We ran DFT (PBE) on Ta2Nb3N5 in P-6m2, #187 (-2.25% biaxial strain in the (0001) plane) and found that its cell volume per atom is 10.5 Å3/atom.